First-principles data

The (100) surface of PtNiGe (I-4m2) (9.7 Å film) was studied in DFT (PBE), where its vacuum work function equals 4.85 eV.

Within r2SCAN meta-GGA, the (11-20) surface of TiAl4 (R-3m) (5.9 Å film) is found to have a vacuum work function of 3.96 eV.